{"compound": "RbPb2BiSe4", "space_group": "Pmm2", "method": "r2SCAN+rVV10", "magnetization M [μB per atom]": 0.00}
{"compound": "K2BiPaO6", "space_group": "P4/mmm", "method": "r²SCAN", "volume [Å3/atom]": 15.5}
{"compound": "Cu2ZnGeO4", "space_group": "C2/m", "method": "r²SCAN", "formation energy from the elements [eV atom⁻¹]": -1.26}
{"compound": "Pr3Cu3Sb4(110) slab", "space_group": "I-43d", "method": "r²SCAN", "non-dissociative CH4 adsorption energy with the r2SCAN functional [eV]": -0.28}
{"compound": "Be2P2O7", "space_group": "Pnma", "method": "r²SCAN", "bulk modulus B0 [GPa]": 61}
{"compound": "HfTa3PbB4", "space_group": "Cmcm", "method": "r²SCAN", "mass per unit volume [g/cm³]": 13.16, "E_hull (compound itself excluded from the hull) [meV atom⁻¹]": 53, "cohesive energy of the solid [eV atom⁻¹]": 7.16, "electronic density of states at the Fermi level N(EF) [per eV per atom]": 0.23}
{"compound": "YAgScGaO5", "space_group": "P31m", "method": "r²SCAN", "theoretical band gap Eg [eV]": 2.80}
{"compound": "V13O16", "space_group": "I-43m", "method": "r²SCAN", "formation energy from the elements [eV atom⁻¹]": -2.48}
{"compound": "Rb2SrF4", "space_group": "Pbam", "method": "r2SCAN+rVV10", "shear modulus of elasticity [GPa]": 14, "modulus of elasticity in tension [GPa]": 36}
{"compound": "Re3Si4Te3", "space_group": "Im-3m", "system": "(211) surface", "method": "r2SCAN+rVV10", "surface energy σ [J m⁻²]": 1.19}
{"compound": "Nb3S4", "space_group": "P63/m", "system": "interstitial He", "method": "r²SCAN", "interstitial helium binding energy [eV]": -0.02, "ΔV_rel(He_i) [Å^3]": -0.9, "total magnetic moment of the cell with one extra He atom relative to the pristine cell [μB]": 0.00}
{"compound": "NiAlCrO4", "space_group": "Imma", "method": "r2SCAN+U", "volume [Å3/atom]": 9.7}
{"compound": "HfZr2S", "space_group": "P42/n", "method": "r²SCAN", "shear modulus of elasticity [GPa]": 58, "modulus of elasticity in tension [GPa]": 151}
{"compound": "BiNb3O9", "space_group": "P21", "system": "without spin polarization", "method": "r²SCAN", "formation energy from the elements [eV atom⁻¹]": -2.61}
{"compound": "NbPt2", "space_group": "Immm", "method": "r2SCAN+rVV10", "formation energy from the elements [eV atom⁻¹]": -0.77}
{"compound": "SrLa2Al2TiO9", "space_group": "P3c1", "method": "r²SCAN", "bulk modulus B0 [GPa]": 195}